First-principles data

compound; space group; method; highest polar longitudinal optical phonon frequency [1/cm]
orthorhombic TaSc₂BiO₈; Cmmm; r²SCAN; 747
AgMg2GaSe4; I-42m; r²SCAN and r²SCAN+rVV10; 324
Zn2Sn3O8; C2/m; r²SCAN; 690
monoclinic NbSmO₄; C2/c; r²SCAN; 839
monoclinic Al₃YN₄; Cm; r²SCAN; 837
monoclinic MgGeP₂O₈; C2/m; r²SCAN; 1286
rhombohedral HfY₂CaO₆; R3; r²SCAN; 652
α-(UO₂)₂(C₂O₄)(OH)₂·2H₂O; -; r²SCAN and r²SCAN+rVV10; 3561
triclinic Nb₃FeBi₆O₁₈; P1; r²SCAN+U and HSE06; 875
monoclinic EuLiAsS₃; P2₁/c; PBEsol+U; 393
orthorhombic SnSrOTe; Pnma; r²SCAN and r²SCAN+rVV10; 568
olivine-type ZnNa₂Cl₄; -; r²SCAN; 329